Computed values

rev-vdW-DF2 gives Al/Co-terminated CoAl(110) with adsorbed NH (remark: this method missed its lab check) a formation energy w.r.t. NH<sub>3</sub>(g) + H<sub>2</sub>(g) of -0.51 eV.
DD-PBE0 predicts that F interstitial in amorphous Ga<sub>2</sub>O<sub>3</sub> (fluoride site in the -1 state, F bound to 2 Ga (2.07, 2.18 Å), E<sub>F</sub> at the CB edge, ref. ½F<sub>2</sub>) (remark: a learned potential made the glass; not checked against measurements; one site in one model) has an energy required to form the defect in charge state -1 of -4.11 eV.
HSE06 predicts that interstitial oxygen in amorphous indium gallium zinc oxide (In:Ga:Zn = 3:1:1) (incorporated as peroxide when the defect charge is 0, one O forming bonds of 2.19 and 2.25 Å to In, the other of 2.05 Å to Zn and 2.23 Å to In, Fermi level at the CB minimum, chemical potential set by ½O<sub>2</sub>) (remark: a learned potential made the glass; not checked against measurements, and a related check on crystals missed; a single hole may be bound too weakly; one site in one model) has an energy required to form the defect in charge state -1 of 0.67 eV.
rev-vdW-DF2 predicts that the Ru(C<sub>2</sub>H<sub>4</sub>)/Ru(0001) adsorption system (remark: this method missed its lab check) has an E<sub>f</sub> [reference phases: Ru(s), CH<sub>4</sub>(g), H<sub>2</sub>(g)] of 2.27 eV.
HSE06 gives extra H atom at an interstitial site near the amorphous HfO<sub>2</sub>/amorphous Al<sub>2</sub>O<sub>3</sub> interface (0.8 Å from interface 2 in a-Al<sub>2</sub>O<sub>3</sub>, bonded to 1 O for q = +1 and to 2 Hf for q = -1, E<sub>F</sub> at the VBM of a-HfO<sub>2</sub>, relative to H<sub>2</sub> molecules) (remark: one site in one model; the H stays a proton, with its electrons on the stack's own atoms; a charge may be bound only by the small cell; not checked against measurements) a formation energy of the 0 charge state of 1.99 eV.
HISS gives F on O's site in amorphous InGaZnO4 of low density (5.53 g/cm³) (at an O site originally bonded to Zn at 1.84 Å, Zn at 1.87 Å, In at 2.11 Å, Fermi level at the conduction band minimum, against ½F2 and ½O2) (remark: a learned potential made the glass; not checked against measurements; one site in one model; may include the glass's own relaxation; the ion has left its site, so it's more like an interstitial near a neutral vacancy) an energy required to form the defect in charge state -1 of -0.46 eV.
r2SCAN gives Al_ad on fcc Al(111) (unreconstructed surface) (remark: not checked against measurements) an energy of formation, E<sub>f</sub>, measured from the bulk of 0.97 eV.
optB88-vdW//rev-vdW-DF2 gives Hf/N-terminated HfN(100) with adsorbed HfF (remark: the same calculation in rev-vdW-DF2 missed its lab check; the program warned about an electronic state) an E<sub>f</sub> [reference phases: Hf(s), HF(g), H<sub>2</sub>(g)] of -0.93 eV.
rev-vdW-DF2 predicts that the CH<sub>3</sub>N(CH)CH<sub>2</sub>/Mo(110) adsorption system (remark: this method missed its lab check) has a formation energy E<sub>f</sub> with respect to gaseous CH<sub>4</sub>, NH<sub>3</sub> and H<sub>2</sub> of 1.93 eV.
r2SCAN+rVV10//rev-vdW-DF2 predicts that Mo(HN(CH3)2)(N(CH3)2)(NH) adsorbed on Mo/N-terminated β-Mo2N(001) (remark: the same calculation in rev-vdW-DF2 missed its lab check) has a ΔE<sub>f</sub> [Mo(s), CH<sub>4</sub>(g), NH<sub>3</sub>(g), H<sub>2</sub>(g) reference] of 1.65 eV.
optB88-vdW//rev-vdW-DF2 predicts that adsorbed [Rh(acac)(CO)] on the (211) surface of rhodium (acac: acetylacetonate) (remark: the same calculation in rev-vdW-DF2 missed its lab check) has a ΔE<sub>f</sub> [Rh(s), CH<sub>4</sub>(g), H<sub>2</sub>O(g), H<sub>2</sub>(g) reference] of 4.51 eV.
r2SCAN+rVV10//rev-vdW-DF2 gives Al(N(CH<sub>3</sub>)<sub>2</sub>)2 adsorbed on Al/Ni-terminated NiAl(110) (remark: the same calculation in rev-vdW-DF2 missed its lab check) a ΔE<sub>f</sub> [Al(s), CH<sub>4</sub>(g), NH<sub>3</sub>(g), H<sub>2</sub>(g) reference] of 1.61 eV.